First-principles data

Task: estimate the r2SCAN+rVV10 result for Sn4Se7 (R-3).
Answer: G-modulus 19 GPa and Young's modulus (Y) 48 GPa

Task: estimate the r2SCAN+U+rVV10 result for CaNi(CO₃)₂ (R3̄).
Answer: ΔE_f -2.00 eV per atom